{"compound": "CaGaBi2", "space_group": "#123", "method": "r2SCAN+rVV10", "imaginary part of the interband dielectric function at 0.5 eV": 51, "imaginary part of the interband dielectric function at 0.75 eV": 60, "imaginary part of the interband dielectric function at 1 eV": 55, "imaginary part of the interband dielectric function at 1.25 eV": 35, "imaginary part of the interband dielectric function at 1.5 eV": 32, "imaginary part of the interband dielectric function at 2 eV": 18}
{"compound": "AuBe", "space_group": "#198", "method": "r²SCAN", "imaginary part of the interband dielectric function at 3 eV": 12, "imaginary part of the interband dielectric function at 5 eV": 7.5}
{"compound": "YRuRhGa2", "space_group": "#119", "method": "r²SCAN", "imaginary part of the interband dielectric function at 0.5 eV": 92, "imaginary part of the interband dielectric function at 0.75 eV": 65, "imaginary part of the interband dielectric function at 1 eV": 33, "imaginary part of the interband dielectric function at 1.25 eV": 27, "imaginary part of the interband dielectric function at 1.5 eV": 22, "imaginary part of the interband dielectric function at 2 eV": 19}
{"compound": "SrPt2Bi2", "space_group": "#11", "method": "r2SCAN+rVV10", "imaginary part of the interband dielectric function at 0.5 eV": 75, "imaginary part of the interband dielectric function at 0.75 eV": 47, "imaginary part of the interband dielectric function at 1 eV": 32, "imaginary part of the interband dielectric function at 1.25 eV": 22, "imaginary part of the interband dielectric function at 1.5 eV": 16, "imaginary part of the interband dielectric function at 2 eV": 12}
{"compound": "Sc3Hf2Zr", "space_group": "#11", "method": "r²SCAN", "imaginary part of the interband dielectric function at 3 eV": 15, "imaginary part of the interband dielectric function at 5 eV": 5.8}
{"compound": "Y3NiPt2Pb3", "space_group": "#189", "method": "r²SCAN", "imaginary part of the interband dielectric function at 0.5 eV": 39, "imaginary part of the interband dielectric function at 0.75 eV": 36, "imaginary part of the interband dielectric function at 1 eV": 24, "imaginary part of the interband dielectric function at 1.25 eV": 31, "imaginary part of the interband dielectric function at 1.5 eV": 31, "imaginary part of the interband dielectric function at 2 eV": 21}
{"compound": "Sc4AuInC2", "space_group": "#187", "method": "r²SCAN", "imaginary part of the interband dielectric function at 0.5 eV": 38, "imaginary part of the interband dielectric function at 0.75 eV": 30, "imaginary part of the interband dielectric function at 1 eV": 18, "imaginary part of the interband dielectric function at 1.25 eV": 13, "imaginary part of the interband dielectric function at 1.5 eV": 11, "imaginary part of the interband dielectric function at 2 eV": 16}
{"compound": "BaLaIn6", "space_group": "#25", "method": "r²SCAN", "imaginary part of the interband dielectric function at 0.5 eV": 95, "imaginary part of the interband dielectric function at 0.75 eV": 50, "imaginary part of the interband dielectric function at 1 eV": 44, "imaginary part of the interband dielectric function at 1.25 eV": 38, "imaginary part of the interband dielectric function at 1.5 eV": 30, "imaginary part of the interband dielectric function at 2 eV": 23}
{"compound": "ordered Ag3In0.25Al0.75", "space_group": "#123", "method": "r²SCAN", "imaginary part of the interband dielectric function at 3 eV": 6.5, "imaginary part of the interband dielectric function at 5 eV": 4.0}
{"compound": "SrCaPd2Sn4", "space_group": "Amm2", "method": "r²SCAN", "imaginary part of the interband dielectric function at 3 eV": 14, "imaginary part of the interband dielectric function at 5 eV": 6.0}
{"compound": "CaAu2ZnAl", "space_group": "I-4m2", "method": "r²SCAN", "imaginary part of the interband dielectric function at 3 eV": 4.5, "imaginary part of the interband dielectric function at 5 eV": 5.6}
{"compound": "ZrTa5", "space_group": "#65", "method": "r²SCAN", "imaginary part of the interband dielectric function at 3 eV": 14, "imaginary part of the interband dielectric function at 5 eV": 16}
{"compound": "La2TcPt3Si4", "space_group": "#115", "method": "r²SCAN", "imaginary part of the interband dielectric function at 0.5 eV": 38, "imaginary part of the interband dielectric function at 0.75 eV": 39, "imaginary part of the interband dielectric function at 1 eV": 30, "imaginary part of the interband dielectric function at 1.25 eV": 25, "imaginary part of the interband dielectric function at 1.5 eV": 18, "imaginary part of the interband dielectric function at 2 eV": 22}
{"compound": "Ca3Si5", "space_group": "#43", "method": "r²SCAN", "imaginary part of the interband dielectric function at 3 eV": 13, "imaginary part of the interband dielectric function at 5 eV": 8.2}
{"compound": "Y6Si2BiSe3", "space_group": "#12", "method": "r2SCAN+rVV10", "imaginary part of the interband dielectric function at 3 eV": 9.2, "imaginary part of the interband dielectric function at 5 eV": 7.7}
{"compound": "K6HgO2", "space_group": "#162", "method": "r2SCAN+rVV10", "imaginary part of the interband dielectric function at 3 eV": 1.4, "imaginary part of the interband dielectric function at 5 eV": 2.2}
{"compound": "RuRhAl2", "space_group": "#123", "method": "r²SCAN", "imaginary part of the interband dielectric function at 0.5 eV": 32, "imaginary part of the interband dielectric function at 0.75 eV": 23, "imaginary part of the interband dielectric function at 1 eV": 14, "imaginary part of the interband dielectric function at 1.25 eV": 10, "imaginary part of the interband dielectric function at 1.5 eV": 10, "imaginary part of the interband dielectric function at 2 eV": 11}
{"compound": "CaRhPd2Ga4", "space_group": "#166", "method": "r²SCAN", "imaginary part of the interband dielectric function at 0.5 eV": 46, "imaginary part of the interband dielectric function at 0.75 eV": 32, "imaginary part of the interband dielectric function at 1 eV": 23, "imaginary part of the interband dielectric function at 1.25 eV": 21, "imaginary part of the interband dielectric function at 1.5 eV": 19, "imaginary part of the interband dielectric function at 2 eV": 11}
{"compound": "La2PtTe", "space_group": "#166", "method": "r2SCAN+rVV10", "imaginary part of the interband dielectric function at 3 eV": 9.1, "imaginary part of the interband dielectric function at 5 eV": 6.9}
{"compound": "AmOI", "space_group": "P4/nmm", "method": "r2SCAN+rVV10", "imaginary part of the interband dielectric function at 3 eV": 0.14, "imaginary part of the interband dielectric function at 5 eV": 5.3}
{"compound": "KAu", "space_group": "#221", "method": "r²SCAN", "imaginary part of the interband dielectric function at 3 eV": 11, "imaginary part of the interband dielectric function at 5 eV": 3.8}
{"compound": "NiAsTe", "space_group": "#31", "method": "r²SCAN", "imaginary part of the interband dielectric function at 0.5 eV": 42, "imaginary part of the interband dielectric function at 0.75 eV": 25, "imaginary part of the interband dielectric function at 1 eV": 25, "imaginary part of the interband dielectric function at 1.25 eV": 22, "imaginary part of the interband dielectric function at 1.5 eV": 23, "imaginary part of the interband dielectric function at 2 eV": 26}
{"compound": "Ca2ZnAl", "space_group": "#123", "method": "r²SCAN", "imaginary part of the interband dielectric function at 0.5 eV": 81, "imaginary part of the interband dielectric function at 0.75 eV": 29, "imaginary part of the interband dielectric function at 1 eV": 11, "imaginary part of the interband dielectric function at 1.25 eV": 7.6, "imaginary part of the interband dielectric function at 1.5 eV": 9.0, "imaginary part of the interband dielectric function at 2 eV": 12}
{"compound": "SrRh5P3", "space_group": "Cmcm", "method": "r²SCAN", "imaginary part of the interband dielectric function at 0.5 eV": 63, "imaginary part of the interband dielectric function at 0.75 eV": 44, "imaginary part of the interband dielectric function at 1 eV": 33, "imaginary part of the interband dielectric function at 1.25 eV": 24, "imaginary part of the interband dielectric function at 1.5 eV": 25, "imaginary part of the interband dielectric function at 2 eV": 23}
{"compound": "HfZr2Ni4P4", "space_group": "#6", "method": "r²SCAN", "imaginary part of the interband dielectric function at 0.5 eV": 28, "imaginary part of the interband dielectric function at 0.75 eV": 30, "imaginary part of the interband dielectric function at 1 eV": 33, "imaginary part of the interband dielectric function at 1.25 eV": 25, "imaginary part of the interband dielectric function at 1.5 eV": 23, "imaginary part of the interband dielectric function at 2 eV": 19}
{"compound": "LaY4Au5", "space_group": "P4/mmm", "method": "r²SCAN", "imaginary part of the interband dielectric function at 3 eV": 6.0, "imaginary part of the interband dielectric function at 5 eV": 7.3}
{"compound": "CaMgPt2Ga4", "space_group": "#38", "method": "r²SCAN", "imaginary part of the interband dielectric function at 3 eV": 11, "imaginary part of the interband dielectric function at 5 eV": 6.8}
{"compound": "Mn3Co4Ga", "space_group": "#139", "method": "r²SCAN", "imaginary part of the interband dielectric function at 3 eV": 27, "imaginary part of the interband dielectric function at 5 eV": 6.7}
{"compound": "Sc3Ag4Sn4", "space_group": "#71", "method": "r²SCAN", "imaginary part of the interband dielectric function at 3 eV": 15, "imaginary part of the interband dielectric function at 5 eV": 7.1}
{"compound": "YbTl", "space_group": "#221", "method": "r²SCAN", "imaginary part of the interband dielectric function at 3 eV": 9.6, "imaginary part of the interband dielectric function at 5 eV": 3.4}
{"compound": "CuMnTe2", "space_group": "#115", "method": "r2SCAN+rVV10", "imaginary part of the interband dielectric function at 3 eV": 4.9, "imaginary part of the interband dielectric function at 5 eV": 10}
{"compound": "Hf4GeAs3", "space_group": "#164", "method": "r²SCAN", "imaginary part of the interband dielectric function at 3 eV": 9.8, "imaginary part of the interband dielectric function at 5 eV": 11}